HSE06 on r2SCAN geometries run on amorphous InGaZnO4 of low density (4.75 g/cm³), O atom (bonded to 2 Ga and 1 Zn; 3.43 Å from the defect) at an O vacancy (charge 0; the missing O was bonded to 2 In, 1 Ga and 1 Zn; nearest metals Ga at 2.0 Å, Zn at 2.5 Å, In at 2.6 Å, In at 2.9 Å and Zn at 3.3 Å) (remark: such values missed their lab check; a learned potential made the glass) finished: quadrupole coupling C_Q of ¹⁷O = 4.48 MHz
HSE06 on r2SCAN geometries run on amorphous oxide with a metal composition of In:Ga:Zn = 3:1:1, O atom (bonded to 2 In, 1 Ga and 1 Zn; 3.10 Å from the defect) at interstitial H (charge -1; as H on metal; nearest metals Zn at 1.7 Å, In at 1.9 Å, Zn at 2.5 Å, Ga at 3.0 Å and In at 3.1 Å) (remark: such values missed their lab check; a learned potential made the glass; usually not the lowest form at this charge) finished: quadrupole coupling C_Q of ¹⁷O = 2.26 MHz
LAK on r2SCAN geometries run on amorphous oxide with a metal composition of In:Ga:Zn = 1:1:4, O atom (bonded to 1 Ga and 2 Zn; 3.49 Å from the defect) at interstitial H (charge +1; as a hydroxyl; nearest metals Zn at 2.3 Å, Zn at 2.4 Å, Zn at 2.5 Å, Zn at 2.6 Å and In at 2.7 Å) (remark: such values missed their lab check; a learned potential made the glass) finished: quadrupole coupling C_Q of ¹⁷O = 4.78 MHz
DFT (r2SCAN) run on amorphous oxide with a metal composition of In:Ga:Zn = 2:1:1, O atom (bonded to 4 In; 2.86 Å from the defect) at interstitial H (charge -1; as H on metal; nearest metals Ga at 1.9 Å, In at 2.0 Å, Zn at 2.5 Å, In at 3.0 Å and In at 3.1 Å) (remark: such values missed their lab check; a learned potential made the glass; usually not the lowest form at this charge) finished: quadrupole coupling C_Q of ¹⁷O = 2.24 MHz, field-gradient asymmetry η = 0.72
HSE06 on r2SCAN geometries run on amorphous In-Zn mixed oxide with a molar In-to-Zn ratio of 2:1, O atom (bonded to 3 In; 2.91 Å from the defect) at an O vacancy (charge 0; the missing O was bonded to 3 In; nearest metals In at 1.7 Å, In at 1.8 Å, In at 2.8 Å, In at 3.3 Å and In at 3.7 Å) (remark: such values missed their lab check; a learned potential made the glass) finished: quadrupole coupling C_Q of ¹⁷O = 2.86 MHz
HSE06 on r2SCAN geometries run on amorphous Ga-Zn mixed oxide with a molar Ga-to-Zn ratio of 1:5, O atom (bonded to 4 Zn; 3.92 Å from the defect) at interstitial H (charge -1; as a hydroxyl; nearest metals Zn at 2.4 Å, Zn at 2.4 Å, Zn at 2.4 Å, Ga at 2.9 Å and Zn at 2.9 Å) (remark: such values missed their lab check; a learned potential made the glass; metals trap two of the electrons, and in HSE06 such forms are almost never as stable as charge +1) finished: quadrupole coupling C_Q of ¹⁷O = -1.87 MHz
DFT (r2SCAN) run on amorphous oxide with a metal composition of In:Ga:Zn = 5:1:3, O atom (bonded to 3 In and 1 Zn; 2.66 Å from the defect) at an O vacancy (charge +2; the missing O was bonded to 2 In and 2 Zn; nearest metals In at 2.4 Å, Zn at 2.5 Å, Zn at 2.5 Å, In at 2.7 Å and Zn at 3.0 Å) (remark: such values missed their lab check; a learned potential made the glass) finished: quadrupole coupling C_Q of ¹⁷O = -2.64 MHz, field-gradient asymmetry η = 0.72
LAK on r2SCAN geometries run on amorphous oxide with a metal composition of In:Ga:Zn = 3:1:2, O atom (bonded to 2 In, 1 Ga and 1 Zn; to 1 In, 1 Ga and 1 Zn without the defect; 2.54 Å from the defect) at an O vacancy holding one H (charge +1; as H on metal; the missing O was bonded to 2 In, 1 Ga and 1 Zn; nearest metals Zn at 1.8 Å, In at 2.0 Å, In at 2.1 Å, Ga at 2.8 Å and Ga at 3.5 Å) (remark: such values missed their lab check; a learned potential made the glass) finished: quadrupole coupling C_Q of ¹⁷O = 3.70 MHz